First-principles data

We ran OFR2 on Ta5NbTe8 (No. 6) (remark: doubtful: it includes the strain energy of another functional's geometry) and found that its mixing energy relative to Nb3Te4 and Ta3Te4 in the P63/m structure is -0.913 meV per atom.